Simulation summary

An aluminum-for-cobalt substitution (8-fold site) in Co<sub>5</sub>Si<sub>3</sub> (P6<sub>3</sub>/mcm, no. 193) (1 in every 20 substituted) was studied in DFT-PBEsol, where its substitution energy equals 0.48 eV.

Within PET-OMAD-S (machine-learned potential), a tungsten-for-molybdenum substitution in V<sub>2</sub>MoSe<sub>6</sub> (P-1, no. 2) (1 in every 4 substituted) (remark: doubtful: it includes the strain energy of another functional's geometry) is found to have a substitution energy of 0.53 eV.